- YNbO₃ [Pbcm]: r²SCAN magnetic moment per atom 0.00 Bohr magnetons per atom
- GdLuY₂RuBr₅ [P1]: r2SCAN+U (remark: the magnetic order is undecided) largest local moment 7.04 μB, μ_0M 0.14 T, energy advantage of parallel spin alignment over the best alternative arrangement -5 meV per magnetic atom
- LaV₂Ag [Cmmm]: r²SCAN calculated density 6.71 g/cm^3, energy above the convex hull of competing phases 263 meV atom⁻¹, cohesive energy 3.91 eV/atom, density of states at the Fermi energy 0.67 per eV per atom
- La₂PNSe₄ [P2₁]: r2SCAN+rVV10 calculated density 5.63 g/cm^3, energy above the convex hull of competing phases 96 meV atom⁻¹, cohesive energy 4.98 eV/atom
- YCu₅O₄ [P-3m1]: r²SCAN magnetic moment per atom 0.00 Bohr magnetons per atom
- TiAu₄ [I4/m], (110) surface: r²SCAN WF 4.98 eV
- Sc₄GeSe₃ [I4/mmm]: r²SCAN heat of formation -1.67 eV/atom
- Rb₂SrBeH₆ [P1]: r²SCAN calculated density 2.78 g/cm^3, energy above the convex hull of competing phases 42 meV atom⁻¹, cohesive energy 2.53 eV/atom
- Pb₃TiO₅ [P2₁]: r2SCAN+rVV10 magnetic moment per atom 0.00 Bohr magnetons per atom
- AuNbSe₄ [P2/m]: r2SCAN+rVV10 magnetic moment per atom 0.00 Bohr magnetons per atom
- Ti₅Co₂Pd₁₃ [C2/m], u: 7.9, double counting: fixed, bands: pbesol, kelvin: 600: PBEsol+DMFT at 600 K with U = 7.9 eV and a fixed double counting, paramagnetic DMFT gap in the paramagnetic phase 0.0 eV, DMFT mass renormalization 1.73, Sommerfeld coefficient γ per formula unit from DMFT 40.4 mJ/(mol K²), maximum persistent local magnetic moment along one axis in the paramagnetic state (DMFT) 0.63 μB, largest DMFT instantaneous on-site magnetic moment (z component) 1.66 μB
- CaTi₄O₉ [P4/n]: the RPA on formation and cohesion (on r2SCAN's orbitals) RPA atomization energy per atom 6.17 eV/atom
- Sc12Ti3Fe5Ni3Be [R3m]: r²SCAN bulk modulus B 86 GPa
- K₄PbO₄ [P-1], (101) surface: r²SCAN surface formation energy 0.35 J/m^2
- Sr4O3 [I-43m]: r²SCAN magnetic moment per atom 0.00 Bohr magnetons per atom
- NaAgCuAuS₂ [I-4m2]: r²SCAN magnetic moment per atom 0.00 Bohr magnetons per atom
- NiZrSnO₆ [P312]: r2SCAN+U+rVV10 volume per atom 11.0 Å3/atom
- Ag₃NiNbO₅ [P2₁]: r2SCAN+U (remark: the magnetic order is undecided) magnetic moment per atom 0.05 Bohr magnetons per atom
- Cu₅SeS₄ [P-3m1]: r2SCAN+rVV10 heat of formation -0.26 eV/atom
- SrCo₄Al₂Ge₂ [P4/mmm]: r²SCAN heat of formation -0.35 eV/atom
- Mn2Ti3N5 [I4/mmm]: r²SCAN largest local moment 3.48 μB, μ_0M 0.00 T, abs(P(E_F)) 0.00 %, energy advantage of parallel spin alignment over the best alternative arrangement -127 meV per magnetic atom
- HfTiO4 [P21/c], no spin: r²SCAN volume per atom 11.5 Å3/atom
- Hg₃Cd₄Te₆I₂ [Cm], (310) surface: r2SCAN+rVV10 surface formation energy 0.26 J/m^2
- KScIn₂F₆ [Fm-3m]: HSE06 theoretical band-gap energy 4.77 eV
- SrTaVO₆ [P2₁/c]: r²SCAN volume per atom 13.9 Å3/atom
- Mn₄AlSnGe [P4/nmm]: r²SCAN largest local moment 3.93 μB, μ_0M 0.00 T, abs(P(E_F)) 0.00 %, energy advantage of parallel spin alignment over the best alternative arrangement -73 meV per magnetic atom
- AgScIr₂O₆ [C2/m]: r²SCAN calculated density 8.93 g/cm^3, energy above the convex hull of competing phases 28 meV atom⁻¹, cohesive energy 5.36 eV/atom, density of states at the Fermi energy 0.30 per eV per atom
- CdBeO₂ [P2₁/c]: r²SCAN magnetic moment per atom 0.00 Bohr magnetons per atom
- Ta₅CN₄ [P-6m2], (10-11) surface: r²SCAN surface formation energy 3.00 J/m^2
- Zn₃NiS₅ [Cmc2₁]: r2SCAN+rVV10 calculated density 4.22 g/cm^3, energy above the convex hull of competing phases 69 meV atom⁻¹, cohesive energy 3.55 eV/atom
- V₄CrRh [Pmma]: r²SCAN magnetic moment per atom 0.00 Bohr magnetons per atom
- TiNb₅Mn₉Sn₄Ge [I-4]: r²SCAN shear modulus 48 GPa, E-modulus 127 GPa